At the rev-vdW-DF2 level, the TS for inward diffusion of O at Al-terminated RuAl(100) (O loading 5.6 atoms/nm² (4 per cell), one atom—the most weakly bound—between its preferred sites ≤ 2.15 Å and 2.15–4.3 Å deep, rest of the layer on the surface) (remark: the saddle leads to a state with another adatom moved) shows a largest displacement of a host atom (in the cell, from all its O atoms together) of 1.25 Å and a strain energy of the host lattice (in the cell, from all its O atoms together) of 4.54 eV.